| Compound | Symmetry | Case | Theory | Remark | Result |
|---|---|---|---|---|---|
| amorphous 5:1:6 indium-gallium-zinc oxide | - | O atom (neighbours Zn at 1.95 Å (which has 4 O), Zn at 2.03 Å (4 O), Zn at 2.10 Å (4 O), In at 2.12 Å (4 O); 2.12 Å from the defect) at an O vacancy (charge +2; the missing O was bonded to 2 In and 2 Zn; nearest metals Zn at 2.0 Å, Zn at 2.4 Å, In at 2.4 Å, In at 2.7 Å and Zn at 3.0 Å) | LAK with a full core hole on r2SCAN geometries | such values missed their lab check; a learned potential made the glass | O K-edge NEXAFS onset shift referenced to the same atom without the defect -0.06 eV; defect-induced shift of the same atom's O K-edge absorption centroid -0.11 eV |
| gaseous InH(OH)2 | - | name: hydridodihydroxoindium | binary-encounter-Bethe (BEB) theory on Hartree-Fock orbitals with an ωB97M-V threshold | not checked against measurements | total EI cross section (12 eV) 0.0989 Å²; total EI cross section (15 eV) 0.743 Å²; total EI cross section (20 eV) 2.24 Å²; total EI cross section (30 eV) 4.46 Å²; total EI cross section (50 eV) 6.78 Å²; total EI cross section (70 eV) 7.59 Å² |
| cubic Y2O3 | Ia-3 | Cl migration by the interstitial mechanism, path: the lowest for long-range travel, charge -1 | DFT-HSE06 | not checked against measurements | migration energy ΔEm 1.94 eV |
| SrTiO3-based perovskite alloy with 1 Sc on the Ti sublattice and 1 F on the O sublattice per 8 formula units | - | single-domain Cm phase, lowest-energy configuration sampled, clamped at its stress-free lattice, 0 K, pseudocubic axes ordered a ≤ b ≤ c | DFT (LDA) | the same calculation in r2SCAN+rVV10 missed its lab check; the cell is polar, so this may be a frozen ferroelectric's response; omits the quantum motion that keeps real SrTiO3 non-polar | relative permittivity εr in the c direction from the D–E chord between ±1 MV/cm 165; induced polarization at 1 MV/cm in the stiffer direction along the c axis 12.45 μC cm⁻²; energy-storage density W at E = 1 MV/cm (E ∥ c, stiffer polarity) 4.74 J/cm³; electric polarisation induced by a 1 MV/cm field in the more polarisable sense of the c axis 16.65 μC cm⁻²; capacitive energy density at a c-axis field of 1 MV/cm (dielectrically softer polarity) 5.40 J/cm³ |
| osmium | #194 | H bound to a monovacancy, H neighboring 3 Os, incl. vacancy formation, μ_H from H2(g) | PBEsol on rescaled r2SCAN geometries | not checked against measurements | E_sol (no ZPE) 3.32 eV; heat of solution with the ZPE correction calculated in r2SCAN 3.37 eV |
| Ru | P63/mmc | Ti-Ti pair (Ti on Ru's site), 96-site supercell | RPBE on rescaled r2SCAN geometries | the same calculation in r2SCAN missed its lab check on indium's pairs in Cu and Ag | Eb of the most stable configuration found (Eb > 0 for attraction) -0.008 eV |
| amorphous In-Ga-O with In:Ga = 3:1 | - | O atom (bonded to 4 In at 2.06 to 2.54 Å), defect-free, melt-quenched sample 3 | r2SCAN with semicore states | such values missed their lab check; a learned potential made the glass | ¹⁷O quadrupolar coupling constant C_Q 1.88 MHz |
| amorphous 1:3:6 indium-gallium-zinc oxide | - | In atom (bonded to 5 O; to 6 O without the defect; 2.59 Å from the defect) at an O vacancy (charge +2; the missing O was bonded to 1 In, 2 Ga and 1 Zn; nearest metals Zn at 2.3 Å, In at 2.6 Å, Ga at 2.8 Å, Ga at 2.9 Å and Ga at 3.1 Å) | DFT-r2SCAN | such values missed their lab check, which had only other elements; a learned potential made the glass | ¹¹⁵In quadrupole coupling C_Q (eQV_zz/h) 362 MHz; electric-field-gradient (EFG) asymmetry η 0.81 |
| bare W(110) | - | reaction Hf(MeCp)2Me(OMe) → C14H19HfO* + H* (by C-H scission; Hf(MeCp)2Me(OMe) = methoxo(methyl)bis(methylcyclopentadienyl)hafnium) at a full inhibitor layer of butanal (bound by butanal → C4H7O* + ½ H2; 4.0 per nm²), 1.48 nm² cell | r2SCAN+rVV10 | - | Bader net atomic charge of the reacting W at the saddle point 0.16 e; Bader net atomic charge of the reacting C at the saddle point 0.76 e; Bader net atomic charge of the reacting H at the saddle point -0.33 e |
| Si–N bond cleavage by aqueous OH⁻ in the silicon nitride cluster model SiF3-N(SiH3)2 | - | 3 extra explicit H2O, [etchant] = 1 M, associative pathway | ωB97M-V/SMD//B3LYP-D4 | this method missed its lab check; no saddle was found, so a constrained structure stands in for it; in ωB97M-V/SMD it lies below a neighboring minimum, so is no barrier from that side | Gibbs free energy difference ΔG at 25 °C of transition state 1 (Si-O formation accompanied by H transfer) with respect to the sum of the isolated reactants 32.3 kJ/mol |
| TaHCp2 adsorbed on N-terminated ε-TaN(10-11) | - | - | rev-vdW-DF2 | a pose with a barely broken bond is lower; some starts fell apart, so it may be short-lived | q_ads (Bader) -0.58 e; change in work function due to adsorption of one adsorbate per 1.96 nm² -0.51 eV; ω_max of the adsorbate (harmonic) 3158 cm⁻¹ |
| hydroxylated monoclinic HfO2(-111), with 2.3 terminal OH and 2.3 bridging OH per nm² | - | Cl atom (bonded to Hf of the surface; accepting an H bond from O) of reacted SiH3Cl (split into SiH3 (on Hf and O) and Cl (on Hf)), coverage 0.76 per nm² | PBEsol ΔSCF on r2SCAN+rVV10 geometries | its lab check passed, but had no case like this; other products may be lower | Cl 2p3/2 XPS peak position on a binding-energy scale zeroed at the adsorbate-free surface's vacuum level and calibrated with one measured line 202.87 eV |